DFT results

Calculations on a neutral native O interstitial in rhombohedral Cd₃Sn₃WO₁₂ (space group No. 146) (38-atom host supercell, chemical potentials taken from the elemental phases) with PBEsol yield a defect formation enthalpy ΔH_f of 0.99 eV. Calculations on a neutral Co-on-In antisite in Y3Co3In (space group Cmcm) (42-atom cell, from the pure elements) with r²SCAN+rVV10 (remark: doubtful: it includes the strain energy of another functional's geometry) yield a defect formation enthalpy ΔH_f of 0.73 eV. With PBEsol, we obtain for the neutral Ag vacancy in tetragonal Pd₆NiAg (space group No. 123) (32-atom host supercell, chemical potentials taken from the elemental phases) a defect formation enthalpy ΔH_f of 1.53 eV. With PBEsol, we obtain for a neutral native Rb interstitial in rhombohedral Rb₂KCu₃As₂ (space group No. 166) (32-atom host supercell, chemical potentials taken from the elemental phases) a defect formation enthalpy ΔH_f of 2.09 eV. Calculations on a neutral Sb vacancy (next to 2 Al and 2 Ga) in Ga4Al2P3Sb3 (space group Pm) (24-atom cell, from the pure elements) with PBEsol+D4 yield a defect formation enthalpy ΔH_f of 2.64 eV. With HSE06, we obtain for the neutral Te vacancy (next to 6 Sr) in tetragonal ordered Sr₀.₈Ca₀.₂Te (space group No. 139) (30-atom host supercell, chemical potentials taken from the elemental phases) (remark: doubtful: it includes the strain energy of another functional's geometry) a defect formation enthalpy ΔH_f of 4.43 eV. Calculations on the neutral Si vacancy (next to 2 Si, 4 Ta and 2 V) in monoclinic TiTa₂VSi₈ (space group No. 5) (36-atom host supercell, chemical potentials taken from the elemental phases) with r²SCAN+rVV10 (remark: doubtful: it includes the strain energy of another functional's geometry) yield a defect formation enthalpy ΔH_f of -0.74 eV. Calculations on a neutral O interstitial in CaZnAl (space group C2/m) (36-atom cell, from the pure elements) with r²SCAN yield a defect formation enthalpy ΔH_f of -4.19 eV. With PET-OMat-S (machine-learned potential), we obtain for a neutral Zn vacancy in Sc4ZnS2 (space group Cmcm) (28-atom cell, from the pure elements) a defect formation enthalpy ΔH_f of 1.61 eV. Calculations on a neutral Zr-on-Co antisite in Hf2Zr2Co2In5 (space group P2/m) (33-atom cell, from the pure elements) with HSE06 (remark: doubtful: it includes the strain energy of another functional's geometry) yield a defect formation enthalpy ΔH_f of 3.11 eV. With r²SCAN, we obtain for a neutral Cu-on-Al antisite (next to 8 Al and 4 W) in W2RuCuAl4 (space group Pmm2) (32-atom cell, from the pure elements) a defect formation enthalpy ΔH_f of 1.28 eV. Calculations on a neutral Nb vacancy (site 1 of 3) in Nb5W2 (space group I4/mmm) (35-atom cell, W-rich) with r²SCAN+SOC (remark: doubtful: it includes the strain energy of another functional's geometry) yield a defect formation enthalpy ΔH_f of 2.99 eV.